Simulation summary

Compound & Space group & Functional & Result \\
\hline
BiGaS$_{3}$ & Ama2, orthorhombic & r2SCAN + SOC & undoped a-axis Seebeck coefficient at 900 K -40 uV/K; Seebeck coefficient S$_{b}$ of the undoped material at 900 K -644 uV/K; undoped c-axis Seebeck coefficient at 900 K -211 uV/K \\
La$_{4}$N$_{2}$Se$_{2}$S & C2/m, monoclinic & HSE06 + SOC & intrinsic Seebeck coefficient at 900 K -74 uV/K \\